DFT results

Experiment gives SnSe (Pnma) a transverse speed of sound of 1250 m/s (ultrasonic pulse echo). Experiment gives SnSe (orthorhombic, Pnma) a Debye temperature of 210 K (80 K). Experiment gives SnSe (α, Pnma) a longitudinal speed of sound of 2717 m/s. At the PBEsol level, NaCl-type tin selenide shows a longitudinal speed of sound in a polycrystal of 4.050 km/s, a transverse speed of sound in a polycrystal of 2.315 km/s and an elastic Debye temperature of 255.1 K.
According to PET-OMat-S (machine-learned potential), B20 rhodium silicide (space group P2_13) has a longitudinal speed of sound in a polycrystal of 6.241 km/s, a transverse speed of sound in a polycrystal of 3.161 km/s and an elastic Debye temperature of 447.3 K.
At the WC level, inverse perovskite Ba3PbO (space group Pm-3m) (remark: doubtful) shows a longitudinal speed of sound in a polycrystal of 3.397 km/s, a transverse speed of sound in a polycrystal of 2.008 km/s and an elastic Debye temperature of 208.3 K.
At the PET-OMat-S (machine-learned potential) level, ErYGaCd (space group F-43m) shows a longitudinal speed of sound in a polycrystal of 3.642 km/s, a transverse speed of sound in a polycrystal of 1.966 km/s and an elastic Debye temperature of 226.0 K.
According to PET-OMAD-S (machine-learned potential), RbSb2 (space group Fd-3m) has a longitudinal speed of sound in a polycrystal of 3.193 km/s, a transverse speed of sound in a polycrystal of 1.742 km/s and an elastic Debye temperature of 182.8 K.
According to PBEsol, B4N3P (space group Cm) has a longitudinal speed of sound in a polycrystal of 13.72 km/s, a transverse speed of sound in a polycrystal of 8.777 km/s and an elastic Debye temperature of 1482 K.
At the MACE-MPA-0 (machine-learned potential) level, MoRuSi (space group F-43m) shows a longitudinal speed of sound in a polycrystal of 6.591 km/s, a transverse speed of sound in a polycrystal of 3.178 km/s and an elastic Debye temperature of 417.1 K.
According to MACE-MPA-0 (machine-learned potential), Mo6IrPt (space group Pm-3) has a longitudinal speed of sound in a polycrystal of 5.516 km/s, a transverse speed of sound in a polycrystal of 2.383 km/s and an elastic Debye temperature of 321.5 K.